{"formula": "B2 Ce1 Os2", "sg": "No. 70", "case": "compare: elements", "xc": "DFT (PBEsol)", "electronic band gap from the PBE functional revised for solids (PBEsol) [eV]": 0.00}